{"compound": "cubic Tl3Lu", "space_group": "Pm-3m", "system": "wavelength: 633, thickness: 10", "method": "r2SCAN, for the best-conducting or the mean polarisation", "lowest plasmon energy for the electric field along the most conductive direction or averaged over directions [eV]": 11.13}
{"compound": "trigonal YCa2N2", "space_group": "P-3m1", "system": "wavelength: 633, thickness: 10", "method": "r2SCAN, for the best-conducting or the mean polarisation", "lowest plasmon energy for the electric field along the most conductive direction or averaged over directions [eV]": 1.16, "threshold energy for interband transitions to give ε″ = 1 (most conductive or averaged polarisation) [eV]": 1.90}
{"compound": "monoclinic CuAgKO4", "space_group": "C2/m", "system": "wavelength: 633, thickness: 10", "method": "r2SCAN, for the best-conducting or the mean polarisation", "lowest plasmon energy for the electric field along the most conductive direction or averaged over directions [eV]": 0.85}
{"compound": "trigonal RhOs2Pa3P3", "space_group": "P3m1", "system": "wavelength: 633, thickness: 10", "method": "r2SCAN, for the best-conducting or the mean polarisation", "lowest plasmon energy for the electric field along the most conductive direction or averaged over directions [eV]": 17.47}
{"compound": "tetragonal Hf3MnN3", "space_group": "P4/mmm", "system": "wavelength: 633, thickness: 10", "method": "r2SCAN, for the best-conducting or the mean polarisation", "lowest plasmon energy for the electric field along the most conductive direction or averaged over directions [eV]": 22.36}
{"compound": "tetragonal GdAsSe", "space_group": "P4/nmm", "system": "wavelength: 633, thickness: 10", "method": "r2SCAN, for the best-conducting or the mean polarisation", "lowest plasmon energy for the electric field along the most conductive direction or averaged over directions [eV]": 17.76}